Calculated properties

r2SCAN ΔSCF on r2SCAN+rVV10 geometries predicts that a Si atom (in C3H9Si; bonded to 3 C, and to O of the surface) of reacted SiHMe3 (split into C3H10OSi (with OH from the slab, with no bond to the surface) and H (on Si)) on OH/H-terminated Si0.5Ge0.5(100) (OH on Si and H on Ge of each dimer, alternating sides along the row) (at a coverage of 0.82/nm²) (remark: not checked against measurements; one random arrangement of the alloy; other products may be lower) has a core-level Si 2p3/2 binding-energy shift (relative to Si bonded to H and 3 C in gaseous SiHMe3) of -0.82 eV, an initial-state part of the Si 2p3/2 shift (relative to Si bonded to H and 3 C in gaseous SiHMe3) of 0.36 eV and a final-state (screening) part of the Si 2p3/2 shift (relative to Si bonded to H and 3 C in gaseous SiHMe3) of -1.18 eV. RPBE ΔSCF on r2SCAN+rVV10 geometries predicts that a Si atom (in SiH3; bonded to 3 H, and to 5 Cu of the surface) of the adsorbed product of the step SiH4 → SiH3* + H* on clean Cu(110) (at a coverage of 0.93/nm²) (remark: not checked against measurements; the product may have lower forms) has a core-level Si 2p3/2 binding-energy shift (relative to Si bonded to 4 H in gaseous SiH4, after adding the adsorbate-free surface's work function) of -2.76 eV.